Computed values

With DFT (PBEsol), we obtain for ordered SnS0.4Se0.4Te0.2 (space group No. 44) (+1.5% isotropic strain within the (010) plane) a longest distance from Sn to its first shell of neighbours of 3.227 Å and a strain normal to the (010) plane of -0.191 %. Calculations on rhombohedral BaTiO3 (space group R3m) (-1.5% uniaxial strain along [0001]) with GW (G0W0@PBEsol) yield a computed smallest direct gap of 4.093 eV. Measurements on unstrained BaTiO3 (tetragonal, P4mm) find a smallest direct gap of 3.13 eV (single crystal, 298 K, from k^2 extrapolation, optical absorption edge). Calculations on Si3P4 (space group No. 220) with WC (remark: doubtful: it includes the strain energy of another functional's geometry) yield an energy of formation of 0.03 eV/atom. Calculations on MnRuP2 (space group No. 11) with PET-MAD-S 1.6 (machine-learned potential) yield a volume of 12.2 Å³/atom.